Calculated properties

At the r²SCAN level, LaPtGe (Pnma) shows a theoretical band gap of 0.00 eV. In experiments on LaPtGe (tI12 (LaPtSi type), I41md), the band gap is 0 eV (a metal, no gap). At the HSE level, CaZnF<sub>4</sub> (I4<sub>1</sub>/a) shows a theoretical band gap of 7.84 eV. According to r²SCAN+rVV10, NiCN<sub>2</sub> (R-3m) has a theoretical least direct gap of 2.05 eV. At the PBEsol, quasi-harmonic to first order level, UPt<sub>2</sub>GaSi (P4/nmm) shows a mean linear thermal expansion at 300 K by PBEsol of 11.6 10⁻⁶/K, a mean linear thermal expansion from 300 to 1000 K by PBEsol of 12.5 10⁻⁶/K, a mean Grüneisen parameter at 300 K by PBEsol of 2.43 and a thermal pressure coefficient at 300 K by PBEsol of 5.75 MPa/K.